First-principles data

With MS2, we obtain for a sheet of HfZrO3Te (uniaxial Δa/a0 = +1%, with a the shortest lattice vector) (remark: doubtful) an ionisation energy of 5.26 eV.